Calculations on the reaction O-H* + MoOCl4 → O-MoOCl3* + HCl at a full inhibitor layer of butylphosphonic acid (bound by BuPO3H2 + OH* → PC4H10O3* + H2O; 3.4 per nm²), less one molecule per cell, on a-SiO2 with an OH site density of 4.1 sites/nm² (in-plane cell area 1.45 nm²) with r2SCAN+rVV10 (remark: one patch of a glass that a learned potential made; the slab has a lower form) yield a net Bader charge of the reacting O atom at the TS of -1.40 e, a net Bader charge of the reacting H atom at the TS of 0.50 e, a net Bader charge of the reacting Mo atom at the TS of 2.48 e and a net Bader charge of the reacting Cl atom at the TS of -0.53 e.
With r2SCAN+rVV10, we obtain for the reaction O-H* + SiHCl3 → O-SiHCl2* + HCl on a-Al2O3 with an OH site density of 7.2 sites/nm² (in-plane cell area 1.11 nm²) (remark: one patch of a glass that a learned potential made; other bonds change too; the slab has a lower form) a net Bader charge of the reacting O atom at the TS of -1.55 e, a net Bader charge of the reacting H atom at the TS of 0.64 e, a net Bader charge of the reacting Si atom at the TS of 2.99 e and a net Bader charge of the reacting Cl atom at the TS of -0.75 e.
Calculations on the reaction O-H* + Hf(NEtMe)4 → O-Hf(NEtMe)3* + HNEtMe (Hf(NEtMe)4 = tetrakis(ethylmethylamido)hafnium) at a full inhibitor layer of bis(dimethylamino)dimethylsilane (bound by SiMe2(NMe2)2 + H* → SiC4H12N* + C2H7N; 1.7 per nm²) on a-HfO2 with an OH site density of 6.7 sites/nm² (in-plane cell area 1.19 nm²) with r2SCAN+rVV10 (remark: a surface atom is drawn up, over an unknown barrier; an unconfirmed saddle; one patch of a glass that a learned potential made) yield a net Bader charge of the reacting O atom at the TS of -1.34 e, a net Bader charge of the reacting H atom at the TS of 0.57 e, a net Bader charge of the reacting Hf atom at the TS of 2.49 e and a net Bader charge of the reacting N atom at the TS of -1.23 e.